Calculated properties

We ran MACE-MPA-0 (machine-learned potential) on La4Pd3Rh (space group Cm) and found that its average volume per atom is 25.5 Å^3/atom. We ran hybrid DFT (HSE06) on La₂Co₄SiGeN₂ (space group Amm2) (remark: doubtful) and found that its ΔE_mix vs. Cmcm LaCo₂GeN and Cmcm LaCo₂SiN is -2.165 meV atom⁻¹. When Ti₄IrAu (space group P4/mmm) is calculated with r2SCAN+SOC, the DOS near EF (about ±0.2 eV) is 0.453 states/eV per atom. When YAgS₂ (space group P4̄2₁m) is calculated with SevenNet-0 (machine-learned potential), the elastic stiffness constant C44 is 23.89 GPa, the Poisson's ratio (Voigt–Reuss–Hill average) is 0.320, the vL (polycrystal) is 4.426 km/s, the polycrystalline transverse sound velocity is 2.278 km/s and the ΘD (elastic) is 269.7 K. We ran r2SCAN+rVV10 on a Mnᵢ (q = 0) center in Ti₂MnTe₆ (space group P3̄m1) (supercell of 36 atoms) and found that its DOS near EF (about ±0.4 eV) is 0.527 states/eV per atom, its spin polarisation of the electronic states near the Fermi level is 20.57 %, its total spin moment per cell is 16.54 μB and its maximum local spin moment is 4.041 μB. When Au₅CuSn₆(101̄0) surface (space group P3̄1m) (12.9 Å thin film) is calculated with r2SCAN+SOC (remark: doubtful: it includes the strain energy of another functional's geometry), the surface energy σ is 0.70 J/m2. We ran DFT (r2SCAN) on Hf substituting for Ti (site 1 of 2) in D024 TiPd3 (space group P63/mmc) (1 in 12) and found that its DOS near EF (about ±0.4 eV) is 0.446 states/eV per atom. When La7Ni16 (space group Fmm2) is calculated with r2SCAN+rVV10, the DOS near EF (about ±0.4 eV) is 0.612 states/eV per atom.